[DFT (PBEsol)] cubic LaScFe₄ [F4̄3m]: magnetic moment = 1.12 μB/atom
[DFT (PBEsol)] rhombohedral ZnNi₃O₄ [R3̄m], +2% biaxial strain in the (0001) plane: magnetic moment = 0.00 μB/atom